Simulation summary

* amorphous HfO2 with 6.7 OH per nm², etch step *Hf + *OH + HCl(g) → *Hf-Cl + H2O(g) (HCl turning OH into H2O), 1.19 nm² cell: RPBE//r²SCAN+rVV10 (remark: not checked against measurements; a barrierless path may exist; a better way to the gas may need less; a higher saddle may lie on the way; a lower path may exist; one patch of a glass that a learned potential made; the saddle covers only a later part of the step) overall barrier (largest rise from any state to a later one, desorption included) 0.32 eV
* OH-terminated α-cristobalite SiO2(101) with 4.9 OH nm⁻² as single silanols, reaction O-SiH(NMe2)(OH)* + H2O → O-SiH(OH)2* + HNMe2 (co-reactant's ligand exchange; following O-H* + SiH(NMe2)3 → O-SiH(NMe2)2* + HNMe2 and then O-SiH(NMe2)2* + H2O → O-SiH(NMe2)(OH)* + HNMe2; the grafted Si is bonded to one O of the surface), in-plane supercell area of 1.63 nm²: r²SCAN+rVV10 (remark: this method missed its lab check on barriers; a higher saddle may lie on the way; the path ends above the lowest product, and the step's own rise may be far lower) overall barrier (largest rise from any state to a later one, desorption included) 0.92 eV
* inward hopping of B at the Si termination of tetragonal WSi2(112), B areal density 1.2 nm⁻², from the energetically preferred site in the top 2.15 Å to that 2.15–4.3 Å below the surface: rev-vdW-DF2 (remark: not checked against measurements; a lower route may have been missed; the saddle leads to a state with a displaced host atom) overall barrier (without zero-point energy) 1.24 eV, zero-point correction to the barrier -0.02 eV, rate prefactor (300 °C) 7.3e+12 s⁻¹
* H in-diffusion at the Si/Ti-terminated C54-TiSi2(131) surface, axes a < b < c, 1.4 H atoms/nm², from its most stable site up to 2.15 Å deep to that 2.15 to 4.3 Å deep: RPBE on rescaled rev-vdW-DF2 geometries (remark: not checked against measurements) overall barrier (without zero-point energy) 0.38 eV
* inward diffusion of F at the Co/Si-terminated CoSi2(110) surface, the most weakly bound atom of an adsorbed layer of 4.9 F atoms/nm² (4 per cell), with the others left on the surface, from its most stable site up to 2.15 Å deep to that 2.15 to 4.3 Å deep: RPBE on rescaled rev-vdW-DF2 geometries (remark: not checked against measurements; metastable, as a structure with a displaced host atom lies over 1 eV lower) overall barrier (without zero-point energy) 0.48 eV
* diffusion of C toward the bulk at the stepped Rh(211) surface, from the most stable adsorbed state of C to its most stable absorbed state at depth ≤ 2.15 Å, at 1.4 atoms/nm²: RPBE on rescaled rev-vdW-DF2 geometries (remark: the same calculation in rev-vdW-DF2 missed its lab check) overall barrier (without zero-point energy) 1.41 eV
* inward hopping of N at the Mo (111) facet, initial state: most stable surface site, final state: most stable subsurface site down to 2.15 Å, moving atom: the most weakly adsorbed of 5 N per cell (9.7 nm⁻²), others remain adsorbed: r²SCAN+rVV10 on rescaled rev-vdW-DF2 geometries (remark: not checked against measurements; the layer reconstructs the surface, and other reconstructions may be lower; a whole plane shifted sideways, so it may depend on the slab's size; the saddle leads to a state with another adatom moved) overall barrier (without zero-point energy) 2.20 eV
* Cl-treated α-Al2O3(0001) with 5.1 terminal Cl and 5.1 μ-OH per nm², reaction O-H* + SiH(NMe2)3 → O-SiH(NMe2)2* + HNMe2 (first ligand exchange), A = 1.37 nm² per surface cell: rev-vdW-DF2//r²SCAN+rVV10 (remark: r2SCAN+rVV10 missed its lab check on barriers; the path ends above the lowest product, and the step's own rise may be far lower) overall barrier (largest rise from any state to a later one, desorption included) 2.94 eV
* Ru(10-10) with 1.1 F/nm² on the terrace, etch step *RuF4 + *F → RuF5(g) (the Ru is an adatom, and takes F from the terrace), surface area of 0.92 nm² per cell: r²SCAN+rVV10 (remark: not checked against measurements; other bonds change too; r2SCAN+rVV10's magnetism here may be an artefact; the open-shell product is less sure) overall barrier (largest rise from any state to a later one, desorption included) 6.52 eV
* inward diffusion of H at the Si-terminated ZrSi2(021) surface, axes c < a < b, 1.6 H atoms/nm², from its most stable site on the surface to that up to 2.58 Å deep: BEEF-vdW on rescaled rev-vdW-DF2 geometries (remark: not checked against measurements) overall barrier (without zero-point energy) 0.95 eV
* H-covered InN(0001), reaction CH3(g) + H* → CH4(g) (abstraction by a radical) at a surface In atom, H on three top atoms in four, 1.30 nm² cell: r²SCAN+rVV10 (remark: this method missed its lab check on barriers; its electronic state is in doubt; no saddle was found) overall barrier (largest rise from any state to a later one, desorption included) 0.32 eV
* hydroxylated wurtzite ZnO(0001), with 5.6 bridging OH per nm², reaction O-GaCl2* + H2O → O-GaCl(OH)* + HCl (co-reactant's ligand exchange; following O-H* + GaCl3 → O-GaCl2* + HCl; the grafted Ga is bonded to one O and one OH of the surface), 1.08 nm² cell: rev-vdW-DF2//r²SCAN+rVV10 (remark: r2SCAN+rVV10 missed its lab check on barriers; the barrier may be largely the molecule's release from another site; the path ends above the lowest product, and the step's own rise may be far lower; the polar slab has an unscreened field; the products lie above the transition state; the reference surface relaxed to a lower form; the saddle covers only part of the step) overall barrier (largest rise from any state to a later one, desorption included) 2.95 eV